Calculated properties

AlH(CH<sub>3</sub>)<sub>2</sub>F* on Al/Ir-terminated IrAl(110) was studied in rev-vdW-DF2 (remark: a bond is so stretched that an adsorbate may be little more than its pieces; some starts fell apart, so it may be short-lived), where its shortest Al–Ir bond length between adsorbate and surface equals 2.55 Å, its shortest bond from adsorbate Al to surface Al equals 2.79 Å, its shortest C–Ir bond length between adsorbate and surface equals 2.25 Å, its shortest F–Al bond length between adsorbate and surface equals 1.91 Å, its shortest H–Ir bond length between adsorbate and surface equals 1.64 Å and its maximum Al-C bond length within the adsorbate equals 2.33 Å.